[r2SCAN+rVV10] gaseous aluminium tribromide (AlBr3), Br atom (bonded to Al; one of 3 alike), isolated molecule: bond length d(Br-Al) = 2.22 Å